First-principles data

Within r²SCAN, the F_O defect in La4O (space group Pm-3m) (25% F doping) is found to have a DOS near EF (about ±0.4 eV) of 1.078 states/eV per atom. Ca substituting for Sc (site 1 of 2) in YSc3Sb4 (space group Cmmm) (1 in 12) was studied in WC, where its DOS near EF (about ±0.4 eV) equals 0.212 states/eV per atom.